According to BEEF-vdW, La$_2$AuAl$_6$Ge$_4$ (R$\bar{3}$m, no. 166) has a DOS near E$_F$ (about ±0.4 eV) of 0.321 states/eV per atom.

According to HSE06, a neutral Mo-on-Nb antisite (next to 4 Mo and 4 W) in Nb3W2Mo (P4mm) (24-atom cell, from the pure elements) (remark: doubtful: it includes the strain energy of another functional's geometry) has an E$_f$ of 0.1 eV.

At the HSE06 level, a zirconium-for-scandium substitution (site 2 of 2) in LaYSc$_6$ (P$\bar{6}$m2, no. 187) (8.33% Zr substitution) shows a DOS near E$_F$ (about ±0.4 eV) of 1.272 states/eV per atom.

At the r²SCAN level, Ga substituting for In (next to 2 Ir) in BaIrIn4 (Pmma) (1 in 16) shows a DOS near E$_F$ (about ±0.4 eV) of 0.341 states/eV per atom.

At the LDA level, an antimony-for-selenium substitution (next to 3 Cu and 1 Si) in Cu$_2$SiSe$_3$ (Imm2, no. 44) (1/15 substitution) shows a DOS near E$_F$ (about ±0.4 eV) of 0.212 states/eV per atom.

At the r²SCAN level, the (11$\bar{2}$0) surface of LiAgC$_2$ (P$\bar{6}$m2, no. 187) (slab thickness = 5.6 Å) shows a mean nearest-neighbour distance of 1.676 Å, a slab thickness between the outermost nuclei of 3.885 Å and a min. internuclear distance of 1.240 Å.

According to r²SCAN, CsAlSe$_2$ (C2/c, no. 15) has an average volume per atom of 35 Å^3/atom.

At the r²SCAN level, the (11$\bar{2}$0) surface of MoNiCu (P$\bar{6}$m2, no. 187) (slab thickness = 6.1 Å) shows a mean nearest-neighbour distance of 2.427 Å, a slab thickness between the outermost nuclei of 4.343 Å and a min. internuclear distance of 2.330 Å.

According to HSEsol, a molybdenum-for-vanadium substitution in VAgGa (P4/nmm, no. 129) (1/8 substitution) has a DOS near E$_F$ (about ±0.4 eV) of 0.317 states/eV per atom.

According to HSE06, the neutral lead self-interstitial in Pb$_4$CdS$_5$ (Immm, no. 71) (30 atoms per supercell) has a computed widest DOS gap near the Fermi level E$_F$ of 0.597 eV and a computed highest occupied to lowest unoccupied eigenvalue gap of 0.597 eV.

At the HSE06 level, the (101) surface of Zr$_5$Ru$_4$Cu (P4/mmm, no. 123) (slab thickness = 12.6 Å) (remark: doubtful: it includes the strain energy of another functional's geometry) shows a surface energy of 2.6 J/m2.

At the r²SCAN level, the (110) surface of CaRu$_2$Ga$_3$ (Cmcm, no. 63) (slab thickness = 12.1 Å) shows a DOS near E$_F$ (about ±0.2 eV) of 0.539 states/eV per atom.

According to GGA-PBEsol, the (11-20) surface of InGa2B2Sb5 (R3m) (4.1 Å film) has a surface energy of 0.4 J/m2.

According to GGA-PBEsol, A7 Sb (remark: doubtful) has a DOS near E$_F$ (about ±0.4 eV) of 0.244 states/eV per atom.

At the HSE06 level, a neutral Ge-on-P antisite in a sheet of GeP (48-atom cell) (remark: doubtful: a missing or small moment may come from starting with too little spin, or none) shows a computed widest DOS gap near the Fermi level E$_F$ of 1.767 eV and a computed highest occupied to lowest unoccupied eigenvalue gap of 0.000 eV.

At the GGA-PBEsol level, a lithium-for-molybdenum substitution (site 1 of 2) in α-NiMoO$_4$ (1/4 substitution) shows a total spin magnetic moment of the cell of 7 Bohr magnetons and a largest local spin magnetic moment μ$_{spin}$ of 1.490 Bohr magnetons.